Compound  Space group  Case  Functional  Remark  Result
Y-for-W substitution in amorphous W₃₉Si₂₃N₃₈  -  mean across local environments, one per site  r²SCAN  not checked against measurements; a learned potential made the glass; some hops don't start from their lowest state; sites were chosen for an easy hop of the host's atom  Em (hop into adjacent W vacancy) 1.34 eV
corundum (aluminum oxide)  -  interstitial Al, M_tot = 0 μ_B at q = +3, M_tot = 1 μ_B at q = +2  HISS + one-dimensional multiphonon theory with HSE06 coupling  one charge is never the lowest (negative U); from an extrapolated curve; other routes probably dominate; such values missed their lab check badly, and real capture can be far faster  electron capture cross-section σn at 300 K via direct multiphonon emission, defect charge q = +3 before capture 1.6e-14 cm²
zinc-blende CdTe  F-43m  vacancy of Cd next to a vacancy of Te, charge +2, atom: Cd with 3 Te at 2.74 to 2.78 Å, 3.5 Å from the defect  r²SCAN  -  net Bader charge on Cd in the ground state 0.58 e; shift in the QTAIM atomic charge of Cd from its value in the defect-free crystal -0.02 e
antipolar o-Hf₀.₅Zr₀.₅O₂ (001) film (Pbca, freestanding, 6 cation layers thick)  -  indexed on a 10.0 × 5.2 × 5.1 Å cell, Hf and Zr in alternate planes, bare, doped with 1 Ge for Hf per 53 Å² cell, dopants in the outermost cation layer  one-shot HSE06 on r2SCAN+rVV10 orbitals and geometries  not checked against measurements; the k-mesh can miss a band edge  ionisation potential of the dopant-side surface 8.06 eV; VBM depth below the far-side vacuum level 7.83 eV; depth of the conduction band minimum below the vacuum level of the face near the dopants 2.94 eV; surface electron affinity on the side of the slab furthest from the dopant atoms 2.71 eV; computed energy gap (counting any surface states) 5.12 eV
A-lanthana  -  complex formed by a Si substitutional on La and a F substitutional on O, Q = 0, O site with 4 nearest neighbours, C1 (near-Cs) symmetry  PBEsol at r2SCAN's lattice  -  average distance between the defect Si atom and 2 neighboring O atoms 1.748 angstrom; average distance between the defect F atom and 3 neighboring La atoms 2.461 angstrom
second intermediate in the aqueous cleavage of the Ge-Ge bond of GeH(OH)2-GeH3 (a cluster model of germanium) by HF with H3O⁺  -  3 further explicit waters, etchant at 1 mol/L, its parts already together, associative path; at this point: with the bond broken and a new group on the center  ωB97M-V/SMD//B3LYP-D4  -  IAO atomic charge at the Ge centre 1.58 e; IAO atomic charge on the departing Ge atom -0.33 e; Wiberg bond index of the newly formed Ge–F bond 0.61
AlN(0001) with 3/4 ML of F (1 ML = one per top-layer Al atom)  -  surface Al atom (bonded to F and 3 N; 1.7 Å below the adsorbate-free surface's top heavy atom; one of 2 alike) beside intact adsorbed WF6, areal coverage of 1.00 per square nanometer  r2SCAN on r2SCAN+rVV10 geometries  the slab has an unscreened polarization field; a bond of the surface opens  net Bader charge of the aluminum atom in the ground state 2.43 e; QTAIM charge of Al in the presence of the core hole, including the hole's charge 2.78 e
SiH4 adsorbed on Ir(211) precovered with 12.8 F per nm²  -  1.09 nm² cell  rev-vdW-DF2  the layer rearranges into a higher form than its reference, and a lower one may exist; a pose with a barely broken bond is lower; an adsorbed state may be short-lived; it may split as it lands  q_Bader(ads) 0.96 e; Δφ on adsorption -0.52 eV; largest harmonic frequency of the adsorbed species 2196 cm-1
substitutional Sc_Ti at the 180° domain boundary on (100) in tetragonal BaTiO₃  -  epitaxially strained to SrTiO₃ (a and b fixed), charge state q = -1, defect at fractional coordinates (0.5, 0.5, 0.5) of the non-polar parent cell, one defect per 65 Å² of wall  PBEsol on r2SCAN+rVV10 geometries  not checked against measurements; uncorrected for its images' field, which can attract the wall  binding energy between defect and domain wall, Eb > 0 for attraction 0.030 eV; defect energy offset between the two domains, magnitude 0.001 eV
cubic carbon (C)  No. 227  substitutional Y, charge 0, spin 1/2, about Cs symmetry, nucleus: Y with 12 C at 1.94 to 2.65 Å, part of the defect, 1.94 Å from the atom with the most spin  HSE06  -  spin density integrated over the atom's Voronoi cell 0.115 electrons; l = 0 projected spin population in the atom's PAW sphere -0.002 electrons; local p-channel spin population (PAW-sphere projection) 0.127 electrons; d-projected spin magnetization within the atom's PAW sphere 0.177 electrons; f-electron spin density integrated over the atomic PAW sphere 0.031 electrons
Cl:CdS in the wurtzite (P6₃mc) phase at [Cl] = 1.2×10²¹ cm⁻³ (6.25% of the S sites)  -  regular array of uncharged dopant atoms, r2SCAN+rVV10-optimized cell of the undoped host, spin-orbit effects omitted  HSE06 on r2SCAN geometries  not checked against measurements  relative band velocity at EF (doped/undoped, with the dopant-array band-folding correction) 1.01; fraction of spectral weight remaining in the unfolded band at the Fermi surface (FS) 94 %; contribution of chlorine orbitals to the band on the Fermi surface (FS) 4.3 %; contribution of the replaced host atom to the band at the Fermi surface before doping 3.4 %
SiO₂ (amorphous, surface OH: 4.1 nm⁻²)  -  band of the Si-O stretch of OH bonded to Si (mixed with the bend of OH bonded to Si; the highest in wavenumber of 3 such; one mode per cell) at the reacting site after the step O-H* + HfCl4 → O-HfCl3* + HCl, cell covering 1.5 square nanometres  r2SCAN+rVV10  such values missed their lab check in r2SCAN+rVV10; one small patch, and a learned potential made the glass; the product may have lower forms  harmonic vibrational wavenumber ν̃ 1064 cm-1; harmonic frequency ω of the deuterated analog (D for H) 1020 cm-1
bixbyite indium(III) oxide  -  complex formed by a W substitutional on In and a N substitutional on O, lowest-energy configuration for each charge state  r²SCAN  not checked against measurements  relaxation volume ΔV_rel of the +2 charge state, Fermi energy at the valence band edge -1.3 Å³; relaxation volume in charge state +2 with the Fermi level at the conduction band minimum 9.5 Å³; biaxial strain coefficient of the defect formation energy ((001) plane, tensile positive), lowest value over all orientations, charge state +2, Fermi energy at the valence-band edge 0 meV/%; max. slope of formation energy vs. (001) biaxial tensile strain across orientational variants of the defect, q = +2, EF = VBM 21 meV/%; strain derivative of the defect formation energy for uniaxial stress along [110] (tensile strain positive), charge state +2, EF at the VBM, minimum over defect orientations -19 meV/%; strain coefficient of the formation energy (tension positive) for uniaxial loading along [110] with free lateral relaxation, most positive over orientations, charge +2, Fermi level at EV 18 meV/%
glassy phosphosilicate network of composition Si₃₂P₄O₇₄ with 0.125 P atoms per Si  -  reaction Si-O + CH3OH → Si-OCH3 + H-O of one molecule with one Si-O bond, single typical site: bond length 1.61 Å, Si under attack with 4 O neighbors, departing O with 2 Si neighbors and a bond angle of 162°  r2SCAN on r2SCAN+rVV10 geometries  barely checked against measurements; the glass is a bond-switching model; probably about 0.2 eV too low, to judge by coupled cluster on molecules  relative TS energy ΔETS (w.r.t. the gas-phase reactant and guest-free glass) 1.93 eV; Ea (from the molecule's lowest state next to the bond) 2.09 eV
β-Si₃N₄(0001) with 6.0 × 10¹⁴ OH/cm² and 6.0 × 10¹⁴ NH/cm²  -  etch step (*N)SiF3 + HF(g) + HF(g) → *NH + HF(g) + SiF4(g) (HF breaking the last Si-N back bond, with a second HF as the proton's relay; once the site has reacted with 2 HF), computational cell spanning 1.50 nm² in the surface plane  r2SCAN+rVV10  the surface is metastable, as it has a lower form  ZPE(TS) − ZPE(separated reactants) 0.08 eV; ΔZPE of reaction (isolated reactants to isolated products) 0.08 eV
C_Hf near the a-HfO₂/a-SiO₂ interface  -  z = 0.1 Å into a-SiO₂ (z = 0 at interface 2), bonding neighbors: 7 O  TASK  one site in one model; shallow levels aren't counted; includes a wider rearrangement of the stack  stable charge state at the a-HfO₂ VBM 1 e; q(EF = E_CBM), a-HfO₂ -4 e
monoclinic HfO2  P21/c  Si on Hf's site next to W on Hf's site, charge -1, spin 1/2, about C1 symmetry, nucleus: O with 1 W at 2.06 Å and 2 Hf at 2.09 to 2.14 Å, 2.06 Å from the atom with the most spin  r2SCAN on HSE06 geometries  may be spin-contaminated  quadrupolar coupling constant χ of oxygen-17 -2.10 MHz; spin density integrated over the atom's Voronoi cell 0.021 electrons
α-Ga₂O₃ (R-3c) with a 6.25% Ce fraction on the Ga sublattice (2.6×10²¹ cm⁻³)  -  neutral dopants arranged periodically, fixed undoped r2SCAN cell, without spin-orbit interaction  LAK on r2SCAN geometries  not checked against measurements; dopant states pin the Fermi level, so the carrier count is an estimate  mean energy of the second-lowest majority-spin Ce f level in the conduction band (above the valence band edge) 5.79 eV; bottom of the second-lowest majority-spin Ce f level in the conduction band (above the valence band edge) 5.52 eV; top of the second-lowest majority-spin Ce f level in the conduction band (above the valence band edge) 6.04 eV; filling of the second-lowest majority-spin Ce f level in the conduction band 0.0 %; share on Ce of the second-lowest majority-spin Ce f level in the conduction band 91 %
α-Ga₂O₃ (R-3c) with a 3.12% Nb fraction on the Ga sublattice (1.3×10²¹ cm⁻³)  -  neutral dopants arranged periodically, fixed undoped r2SCAN cell, without spin-orbit interaction  TASK on r2SCAN geometries  not checked against measurements  mean energy of the majority-spin Nb d level in the conduction band above the valence band edge 5.40 eV; bottom of the majority-spin Nb d level in the conduction band, above the valence band edge 5.37 eV; top of the Nb d level in the majority-spin channel of the conduction band above the valence band maximum 5.44 eV; fractional occupation of the majority-spin Nb d level in the CB 0.0 %; Nb-projected weight of the spin-majority Nb d states in the conduction band 78 %
4H-silicon carbide  -  complex formed by a F substitutional on C and an As substitutional on Si, 4H polytype, charge 0, on the Si site with 4 C at 1.89 to 1.90 Å and the C site with 4 Si at 1.89 Å, atom: As with 3 C at 1.97 to 2.00 Å and 1 F at 2.56 Å, part of the defect  PBEsol ΔSCF on r2SCAN geometries  such values missed their lab check  As 3d BE shift referenced to the arsenic-on-silicon defect with charge +1 -1.84 eV
zb Al₀.₇₅Sc₀.₂₅N with 4.17% anion substitution by P  -  fully relaxed, single Al₃₆Sc₁₂P₂N₄₆ SQS  r2SCAN+rVV10  -  average effective coordination number of P 4.0; mean bond length of phosphorus atoms 2.263 angstrom
rutile stannic oxide  -  Mn substitutional on Sn, charge 0, spin 3/2, about D2h symmetry, nucleus: O with 3 Sn at 2.05 to 2.07 Å, 3.8 Å from the atom with the most spin, mean of 4 alike  r2SCAN on HSE06 geometries  in a test radical the isotropic part was over 25% off the all-electron value  isotropic hyperfine interaction with the oxygen-17 nucleus -1.49 MHz; electron–nuclear dipolar coupling constant T for ¹⁷O (A∥ = A_iso + 2T) -0.31 MHz
aqueous oxidation of the Si-C bond of Si(OH)₂F-CH₃ (a cluster model of a low-k organosilicate) by peracetic acid  -  3 additional explicit water molecules, 1 M etchant, stepwise oxidation  PBE0-D3(BJ)/SMD//B3LYP-D4  this method missed its lab check; B3LYP-D4 and ωB97M-V disagree, so the saddle may be misplaced  Gibbs energy of activation at 25 °C taken as the largest increase from the reactants or any preceding minimum 125.3 kJ/mol; log10 k (Eyring, per bond, k in s⁻¹, 25 °C, 1 M etchant) -9.2
monoclinic IGZO (InGaZnO₄)  No. 10  complex formed by an In vacancy defect and antisite Ga on the Zn sublattice, with an ordered cation distribution, In sublattice site surrounded by 6 O at 2.19 Å on average, net spin moment 1 μB when the charge is -1 and 0 μB when it is -2  r²SCAN  such values missed their lab check  effective phonon frequency ħΩ for charge state -1 in the -1/-2 configuration coordinate diagram 23 meV; relaxation energy in charge state -2, from the equilibrium geometry of charge state -1 0.56 eV; dimensionless Huang–Rhys coupling constant S for the defect relaxing in charge state -2 from its charge -1 geometry 13; effective phonon frequency ħΩ for charge state -2 in the -1/-2 configuration coordinate diagram 33 meV; emission FWHM at 0 K for electron capture in charge state -1 0.42 eV
a free-standing (010) film of 4 cation layers cut from polar orthorhombic (Pca21) Hf0.5Zr0.5O2  -  polar axis c, Hf and Zr in alternate planes, with 2 × (O replaced by 2 F) on each face per 27 Å² cell  r2SCAN+rVV10  not checked against measurements; it may have no barrier to the lower form; only metastable  relative change in interlayer spacing from the bulk value for cation layers 1 and 2 (layer 1 at the face with the higher vacuum level) 0.4 %; relative change in interlayer spacing from the bulk value for cation layers 2 and 3 (layer 1 at the face with the higher vacuum level) -0.9 %
centrosymmetric orthorhombic (Pbcn) HfO₂ with Gd dopants on 6.25% of the metal sites and dopant-compensating vacancies on 1.56% of the O sites  -  εxx = εyy = +3% referred to the polar phase's (111) plane, this phase's own lowest-energy orientation, one SQS realization, Hf₃₀Gd₂O₆₃  r²SCAN  not checked against measurements  shortest lattice parameter of the pseudocubic cell 5.061 angstrom; intermediate pseudo-cubic cell parameter 5.238 angstrom; longest pseudocubic lattice parameter 5.573 angstrom
aqueous cleavage of the Si-O bond of Si-OH at a bridgehead of the cage Si(OSiH2O)3SiH (a cluster model of SiO2) by acid hydrolysis with H3O⁺  -  3 additional explicit water molecules, 1 M etchant, associative mechanism  ωB97M-V/SMD//B3LYP-D4  this method missed its lab check; probably too high, as the hydronium must stay beside the bond  Gibbs energy change ΔG for forming the prereaction complex from the separated reactants at 25 °C 34.3 kJ/mol; G(adduct intermediate) − G(separated reactants) at 25 °C 83.5 kJ/mol; Gibbs free energy of the product complex relative to the separated reactants at 25 °C 41.6 kJ/mol
V adatom on freestanding 1H-MoS₂ (monolayer) with a triple S-column vacancy around one ring  -  -  rev-vdW-DF2 on r2SCAN+rVV10 geometries  the same calculation in r2SCAN+rVV10 missed its lab check  −ΔE_ads at the most stable site, relative to the free atom 5.77 eV; energy at the penetration transition state, referenced to the free atom -4.22 eV; energy at the most stable site relative to an adatom on the pristine sheet -3.12 eV; energy difference between the penetration transition state and an adatom on the pristine sheet, positive if the transition state is higher -1.56 eV
Si(OH)₂F-OSi(OH)₃ + HF₂⁻ + NH₄⁺ reaction (aqueous, Si-O cleavage, SiO₂ cluster model)  -  microsolvated by 3 additional H2O, c(preassociated etchant) = 1 mol/L, associative path  PBE0-D3(BJ)/SMD//B3LYP-D4  this method missed its lab check  Gibbs energy change ΔG for forming the prereaction complex from the separated reactants at 25 °C -2.9 kJ/mol
Cr adatom on Au(100)  -  -  r2SCAN+rVV10  -  nearest-neighbor Au distance at the saddle point of the minimum-barrier hop 2.57 angstrom; perpendicular height at the transition state for the most favourable hop, referenced to the clean surface's highest atom 1.98 angstrom; q_Bader at the saddle point of the easiest hop 0.72 e; magnitude of the adatom's Hirshfeld spin moment at the transition state of the lowest-barrier hop 4.63 μ_B
reaction Co(CH2CHCH2)(CO)3(g) + 3/2 HCHO(g) → Co(s) + 3/2 C2H2(g) + 9/2 CO(g) + 5/2 H2(g)  -  -  ωB97M(2) with measured sublimation enthalpies  the same calculation in ωB97M-V missed its lab check  change in enthalpy on reaction, ΔH, at 298 K 6.79 eV
SiI₂OC(CH₃)(CHC(CH₃)(O)) on the Co/Si termination of CoSi₂(110)  -  -  rev-vdW-DF2  -  q_Bader(ads) -1.44 e; Δφ on adsorption at 1.62 nm² per adsorbate -0.15 eV; largest harmonic frequency of the adsorbed species 3045 cm-1